Calculated properties

When the point defect Ni_Zn (next to 7 Ag, 2 Au and 3 Zn) in Au2Ag5Zn4 [C2/m] (1 out of 12) is calculated with PBEsol, the substitutional energy is 0.59 eV.